DFT results

Task: estimate the HSE06 result for a Cu dopant on a vanadium site (Cu$_\text{V}$) in L12 VRh$_{3}$ (1 in every 8 substituted).
Answer: electronic DOS in a window of about ±0.4 eV centered on the Fermi energy 0.509 states/eV per atom